First-principles data

the gas-phase dissociation MgCl(OSiMe3)⁻ → MgCl + OSiMe3⁻
functional: ωB97M-V//ωB97X-D3(BJ)
remark: not checked against measurements
dissociation energy at 0 K: 2.83 eV